Within r2SCAN+rVV10, Cs2GeOS2 (C2/m) is found to have an absolute value of the nuclear quadrupole coupling constant of oxygen of 5.80 MHz and a highest pure quadrupole resonance frequency of oxygen of 1.57 MHz.

Within r2SCAN, MgRu4Sn6 (I-42m) is found to have an absolute value of the nuclear quadrupole coupling constant of ruthenium of 89.5 MHz and a highest pure quadrupole resonance frequency of ruthenium of 25.1 MHz.

Within r2SCAN, CoCu2Al3 (P4/mmm) is found to have an absolute value of the nuclear quadrupole coupling constant of copper of 5.73 MHz and a highest pure quadrupole resonance frequency of copper of 2.87 MHz.

MgPd2Al5 (Immm) was studied in r2SCAN, where its absolute value of the nuclear quadrupole coupling constant of palladium equals 102 MHz and its highest pure quadrupole resonance frequency of palladium equals 30.4 MHz.

Y2CrMnSi2C (Cm) was studied in r2SCAN, where its absolute value of the nuclear quadrupole coupling constant of manganese equals 34.7 MHz, its highest pure quadrupole resonance frequency of manganese equals 10.1 MHz, its EFG Vzz (C) equals -2.11 ×10²¹ V/m² and its carbon electric field gradient (EFG) asymmetry parameter equals 0.45.

Within r2SCAN+U, RbCuPdF5 (Pnma) is found to have an absolute value of the nuclear quadrupole coupling constant of copper of 137 MHz and a highest pure quadrupole resonance frequency of copper of 68.6 MHz.

SrCu2GaAl (Imm2) was studied in r2SCAN, where its absolute value of the nuclear quadrupole coupling constant of gallium equals 15.2 MHz, its highest pure quadrupole resonance frequency of gallium equals 7.60 MHz, its EFG Vzz (Al) equals -0.58 ×10²¹ V/m², its aluminum electric field gradient (EFG) asymmetry parameter equals 0.31, its absolute value of the nuclear quadrupole coupling constant of aluminum equals 2.06 MHz and its highest pure quadrupole resonance frequency of aluminum equals 0.606 MHz.

LiCa2FeN2 (P4_2/mnm) was studied in r2SCAN, where its absolute value of the nuclear quadrupole coupling constant of calcium equals 2.02 MHz, its highest pure quadrupole resonance frequency of calcium equals 0.432 MHz, its EFG Vzz (Fe) equals -18.8 ×10²¹ V/m², its iron electric field gradient (EFG) asymmetry parameter equals 0.11, its EFG Vzz (N) equals -1.58 ×10²¹ V/m² and its nitrogen electric field gradient (EFG) asymmetry parameter equals 0.56.

HfPd2Zn (Pmmn) was studied in r2SCAN, where its absolute value of the nuclear quadrupole coupling constant of palladium equals 37.6 MHz, its highest pure quadrupole resonance frequency of palladium equals 10.2 MHz, its EFG Vzz (Zn) equals 2.02 ×10²¹ V/m², its zinc electric field gradient (EFG) asymmetry parameter equals 0.22, its absolute value of the nuclear quadrupole coupling constant of zinc equals 5.97 MHz and its highest pure quadrupole resonance frequency of zinc equals 1.77 MHz.

PbCdZnCl6 (P-31c) was studied in r2SCAN+rVV10, where its absolute value of the nuclear quadrupole coupling constant of zinc equals 0.259 MHz, its highest pure quadrupole resonance frequency of zinc equals 0.078 MHz, its EFG Vzz (Cl) equals -9.69 ×10²¹ V/m², its chlorine electric field gradient (EFG) asymmetry parameter equals 0.33, its absolute value of the nuclear quadrupole coupling constant of chlorine equals 19.1 MHz and its highest pure quadrupole resonance frequency of chlorine equals 9.75 MHz.

SrAgMnCl6 (P-31c) was studied in r2SCAN+U+rVV10, where its absolute value of the nuclear quadrupole coupling constant of chlorine equals 27.4 MHz and its highest pure quadrupole resonance frequency of chlorine equals 14.3 MHz.

Ti2AuGa (Cmmm) was studied in r2SCAN, where its absolute value of the nuclear quadrupole coupling constant of gallium equals 35.2 MHz and its highest pure quadrupole resonance frequency of gallium equals 17.7 MHz.

BiCrO3 (P21/c) was studied in r2SCAN+U, where its absolute value of the nuclear quadrupole coupling constant of chromium equals 4.69 MHz and its highest pure quadrupole resonance frequency of chromium equals 2.42 MHz.

Within r2SCAN+rVV10, RhTeI (C2/m) is found to have an absolute value of the nuclear quadrupole coupling constant of iodine of 241 MHz and a highest pure quadrupole resonance frequency of iodine of 71.9 MHz.

InGeTaO6 (P-31c) was studied in r2SCAN, where its absolute value of the nuclear quadrupole coupling constant of germanium equals 2.07 MHz, its highest pure quadrupole resonance frequency of germanium equals 0.346 MHz, its EFG Vzz (Ta) equals 19.8 ×10²¹ V/m², its tantalum electric field gradient (EFG) asymmetry parameter equals 0.00, its absolute value of the nuclear quadrupole coupling constant of tantalum equals 1519 MHz and its highest pure quadrupole resonance frequency of tantalum equals 326 MHz.

Y2NiCu (Amm2) was studied in r2SCAN, where its absolute value of the nuclear quadrupole coupling constant of copper equals 26.8 MHz and its highest pure quadrupole resonance frequency of copper equals 13.7 MHz.